Computed values

crystal & space group & system & theory & remark & result \\
\hline
AuInO₂ & P6₃/mmc, no. 194 & -2.4% [112̄0] uniaxial strain & PBEsol & doubtful & DOS within ~0.2 eV of EF 0.070 states/eV per atom \\
TaW₇ & Cmmm, no. 65 & - & r²SCAN & - & DOS within ~0.2 eV of EF 0.367 states/eV per atom \\
AlB3N2P2 & P3m1 & - & r²SCAN+rVV10 & - & DOS within ~0.2 eV of EF 0.218 states/eV per atom \\
body-centered cubic Au & - & - & PBE & - & DOS within ~0.2 eV of EF 0.295 states/eV per atom; Fermi-surface average of vF 13.68 10⁵ m/s; elastic stiffness c11 131.6 GPa; elastic stiffness c12 141.2 GPa; elastic stiffness c44 55.93 GPa \\